First-principles data

A surface Ir atom (bonded to H and 9 Ir, and to Si of the adsorbate; 1.1 Å below the adsorbate-free surface's top heavy atom; one of 2 alike) beside reacted SiH3 (split into Si (on Ir and O), OH (with O from the slab, with no bond to the surface) and 2 × H (on Ir)) on Ir(111), with a quarter layer of O in fcc hollows (2×2) (coverage 0.98 per nm²) was studied in r2SCAN on r2SCAN+rVV10 geometries (remark: other products may be lower), where its net Bader charge of the iridium atom in the ground state equals -0.40 e, its q_Bader(Ir) with the core hole (hole charge included) equals -0.52 e and its peak-to-peak variation of the initial-state iridium 4f7/2 shift among like atoms equals 0.19 eV.